Computed values

We ran r²SCAN on Mn2WSi (Fm-3m, #225) and found that its average Bader volume per Mn atom is 10.5 Å^3, its average Bader volume per W atom is 14.0 Å^3 and its average Bader volume per Si atom is 12.4 Å^3.